Computed values

Crystal	Space group	Case	Method	Remark	Result
ordered Mg0.5Cd0.5Te0.75Se0.25(1 0 0) slab	C2, no. 5	outermost layer Mg (out of MgCd), subsurface TeSe, MgCd and 2 Te and, on the other side, outermost layer Cd (out of MgCd), subsurface 2 Te, MgCd and TeSe	r2SCAN+rVV10	-	γ_avg 0.57 J m-2; offset of occupied surface levels above the VB edge 0.41 eV; mean tensile surface stress averaged over in-plane directions -0.3 N/m
HfSiO4	I41/amd	F on O's site next to a vacancy of Si	HSE06	the host may rearrange around F_O–v_Si(0); F_O–v_Si can rearrange into a lower defect	metastable transition level ε(0/−) measured from the VBM 3.06 eV; metastable transition level ε(0/−) measured down from the CBM 4.18 eV
ScRh3B	Pm-3m	neutral Sc vacancy, Sc-rich	r2SCAN	-	defect formation energy without geometry optimisation 6.05 eV; total moment difference (final − initial) 0.0 μ_B
Sr2MgSb2	Cmc21, no. 36	Te_Sb center, Wyckoff 4a (0, 0.44, 0.79), at the chemical potential limit that most favors the defect	r2SCAN+rVV10 with HSE06 band edges	-	energy of defect formation with the Fermi level at the gap centre 0.37 eV
YMgInS4	Imma	Tb on Y's site, in the growth that favours it most	r2SCAN with HSE06 band edges	-	energy of defect formation with the Fermi level at the gap centre 0.07 eV
Ca4SiN4	P21/c, no. 14	N_Si center, defect formation energy minimized over growth conditions	r2SCAN with HSE06 band edges	-	energy of defect formation with the Fermi level at the gap centre 4.29 eV
rutile NbO2	P42/mnm	(001) surface, ending in NbO2 over NbO2	r2SCAN	-	azimuthally averaged tensile surface stress 2.1 N/m
ordered GeSe0.25S0.75	P-1, no. 2	-	r2SCAN+rVV10	-	volume per atom 21.8 A^3/atom
rock-salt CdS	-	Va_Cd center	r2SCAN with HSE06 band edges	further charges may be stable	transition level ε(4+/2+) measured from the VBM 0.29 eV; transition level ε(4+/2+) measured down from the CBM 0.94 eV; transition level ε(2+/2−) measured from the VBM 0.62 eV; transition level ε(2+/2−) measured down from the CBM 0.61 eV
okayamalite (Ca2SiB2O7)	-	La_Ca center, defect formation energy minimized over growth conditions	r2SCAN with HSE06 band edges	-	energy of defect formation with the Fermi level at the gap centre 0.56 eV
Dion–Jacobson layered perovskite CsBa2Ta3O10	-	Cs_Ba center	HSE06	further charges may be stable	transition level ε(0/−) measured from the VBM 0.50 eV; transition level ε(0/−) measured down from the CBM 2.88 eV
CaYCuTe3(1 0 0) slab	P21/m, no. 11	outermost layer CuTe, subsurface Ca	r2SCAN+rVV10	-	γ_surf 0.59 J m-2
trigonal Te	P3121, no. 152	F_Te center	r2SCAN+rVV10 with HSE06 band edges	-	N_unpaired (q = +1) 0.00; N_unpaired (q = 0) 1; N_unpaired (q = -1) 0.00
Lu4Zr3O12	P1, no. 1	Zr_i center	HSE06	-	transition level ε(+/0) measured from the VBM 4.69 eV; transition level ε(+/0) measured down from the CBM 1.26 eV; transition level ε(0/−) measured from the VBM 4.95 eV; transition level ε(0/−) measured down from the CBM 1.01 eV
VxTi1−xN (x = 0.75)	Fm-3m, no. 225	chemically disordered alloy	r2SCAN	-	ΔH_f -1.42 eV/atom
CaNiIn5	P4/mmm	(001) surface, ending in 2 In over Ni and, on the other side, ending in CaIn over 2 In	r2SCAN	-	γ_avg 0.63 J m-2; mean tensile surface stress averaged over in-plane directions 1.7 N/m